evGW@r2SCAN run on Be2Zn3Se3Te2 (R3m) finished: calculated smallest direct gap = 2.488 eV
MACE-MPA-0 (machine-learned potential) run on Ba1 In2 O6 Sc1 (R-3) finished: volume = 16.2 Å³ per atom
PET-MAD-S 1.6 (machine-learned potential) run on Ag1 Ta2 (Fmmm), at the lattice parameters of Ta2Zn finished: shear modulus (Hill average) = 63.67 GPa, Young's modulus (Hill average) = 172.6 GPa, Poisson's ratio (Hill average) = 0.356, longitudinal speed of sound in a polycrystal = 4.268 km/s, transverse speed of sound in a polycrystal = 2.019 km/s, elastic Debye temperature = 264.9 K
r2SCAN meta-GGA run on Nb2 Os3 Sn2 (R3m), uniaxial [0001] strain of -1% finished: mean transverse strain = 0.281 %
PBEsol+DMFT run on beta-MoSi2 (P6222), -3% uniaxial strain along [0001] finished: largest lasting moment of a d shell in the paramagnet = 0.000 μB, largest instantaneous moment of a d shell = 1.670 μB
PET-OMAD-S (machine-learned potential) run on Ag7Ge (Fm-3m) finished: volume = 16.7 Å³ per atom
DFT (PBEsol) run on Y2ScAlN4 (Cmmm) finished: mean electron effective mass = 0.18 electron masses
DFT (PBEsol) run on Ti4ReSe8 (C2/m) finished: density of states within about 0.4 eV of the Fermi level = 0.629 states/eV per atom
DFT-LDA run on ZrPdNi2Si4 (Pm) finished: density of states within about 0.2 eV of the Fermi level = 0.408 states/eV per atom
r2SCAN+D3(BJ) run on Hf1 Te6 Ti1 V1 (P3m1), biaxially strained by +1.6% in the (0001) plane finished: volume = 28.1 Å³ per atom
MACE-MPA-0 (machine-learned potential) run on Au2 Ni1 (C2/m) finished: formation energy = 0.07 eV per atom
HSE06 hybrid DFT run on Cs1 Na1 O4 P1 Tl1 (I-4) finished: mean electron effective mass = 1.89 electron masses